Computed values

[harmonic transition-state theory on RPBE//rev-vdW-DF2] cyclo[CH(O)CHCHCHCHCH]_ads → cyclo[CCHCHCH(O)CHCH]_ads + H_ads at the molybdenum (110) surface: decadic logarithm of the forward rate coefficient in s⁻¹ at 200 °C = 3.0, decadic logarithm of the forward rate coefficient in s⁻¹ at 300 °C = 4.8, decadic logarithm of the forward rate coefficient in s⁻¹ at 400 °C = 6.1, common logarithm of the rate constant of the back reaction in s⁻¹ per site, at 300 °C and unit coverages = 4.8